First-principles data

When Li6SbO5I in F-43m, #216 is calculated with DFT (PBEsol), the atomic volume is 12.8 Å3/atom.
We ran hybrid DFT (HSE06) on HgZn4Se4Te in Imm2, #44 and found that its ΔEf is -0.69 eV atom⁻¹.
We ran PET-MAD-S 1.6 (machine-learned potential) on ZrAuLi2 in Pmm2, #25 (remark: doubtful: it relaxed to a cell whose proportions differ from the given one's by over 8%; without LO-TO splitting) and found that its highest-frequency Γ mode without LO–TO splitting is 380 cm⁻¹.
We ran SG4 on LiSr2AsO in P4/mmm, #123 and found that its minimum optical phonon frequency ω_min at the Γ point (imaginary modes negative) is 74.37 cm⁻¹.
When LiRuF6 in P312, #149 (+1% biaxial strain in the (11-20) plane) is calculated with BLYP, the magnetic moment per atom is 0.38 μ_B/atom.
When Pt5Cd in P4/mmm, #123 is calculated with HSE12, the atomic volume is 15.7 Å3/atom.
When Pb2CdSeS2 in C2/c, #15 is calculated with DFT (LDA) (remark: doubtful: it includes the strain energy of another functional's geometry), the ΔEf is -0.60 eV atom⁻¹.
We ran TPSS on CaMn2P2 in P-3m1, #164 (-0.75% uniaxial strain along [0001]) and found that its theoretical band-gap energy is 0.00 eV.
We ran DFT (r2SCAN) on NbW2MoC4 in Cmm2 and found that its electronic density of states near the Fermi level (within about 0.2 eV) is 0.356 states/eV per atom.
When Ta3Ir6Cu2Au in Immm is calculated with MACE-MPA-0 (machine-learned potential), the vt (polycrystal) is 2.412 km/s and the Debye temperature from elastic constants is 326.3 K.
We ran hybrid DFT (HSE06) on Ir4Sn7Pb in P-43m, #215 and found that its vt (polycrystal) is 1.867 km/s and its Debye temperature from elastic constants is 224.5 K.
We ran WC on Rh (elemental rhodium) in I4/mmm, #139 and found that its electronic density of states near the Fermi level (within about 0.2 eV) is 1.508 states/eV per atom and its mean carrier speed at the Fermi energy is 5.213 10⁵ m/s.
We ran SevenNet-l3i5 (machine-learned potential) on SrMgInAl2 in Imm2, #44 and found that its minimum optical phonon frequency ω_min at the Γ point (imaginary modes negative) is 73.28 cm⁻¹.
We ran DFT (r2SCAN) on Bi2SO6 in Ccce, #68 and found that its atomic volume is 13.3 Å3/atom.
When TaO in P4/nmm (+1.2% uniaxial strain along [001]) is calculated with hybrid DFT (HSE06), the electronic density of states near the Fermi level (within about 0.2 eV) is 0.543 states/eV per atom and the mean carrier speed at the Fermi energy is 4.437 10⁵ m/s.
When Rb2KTlCl4 in P2/m, #10 is calculated with r2SCAN+SOC, the effective mass of electrons is 0.83 m_0.
We ran HSE12 on RbPCl6 in C2/m, #12 and found that its effective mass of electrons is 0.94 m_0.
When MgVPd2 in P4/mmm, #123 is calculated with DFT (r2SCAN), the a is 2.820 angstrom, the lattice constant c is 7.414 angstrom, the density is 8.112 g/cc and the average nearest-neighbor distance is 2.701 angstrom.
When ordered Mg0.75Zn0.25O in C2/m, #12 (-1.5% biaxial strain in the (100) plane) is calculated with DFT (PBEsol), the minimum optical phonon frequency ω_min at the Γ point (imaginary modes negative) is 158.9 cm⁻¹, the average κL at 300 K is 16.52 W/(m·K) and the isotopically pure lattice thermal conductivity κ_pure at 300 K, averaged over x, y and z is 17.31 W/(m·K).
When 1T-TaS2 in P-3m1 is calculated with HSE06+D3(BJ), the minimum optical phonon frequency ω_min at the Γ point (imaginary modes negative) is 241.6 cm⁻¹.
When YGaBAs3 in C2221, #20 is calculated with DFT (r2SCAN), the theoretical band-gap energy is 0.48 eV.
We ran DFT (PBEsol) on TaVCN in Imm2 (remark: without LO-TO splitting) and found that its highest-frequency Γ mode without LO–TO splitting is 658 cm⁻¹.
We ran hybrid DFT (HSE06) on Cd2PbS2Te in Imm2 (on the lattice of Cd2HgS2Te) (remark: without LO-TO splitting) and found that its highest-frequency Γ mode without LO–TO splitting is 311 cm⁻¹.
When Ti6In2P in P-62m, #189 is calculated with hybrid DFT (HSE06), the electronic density of states near the Fermi level (within about 0.2 eV) is 0.432 states/eV per atom.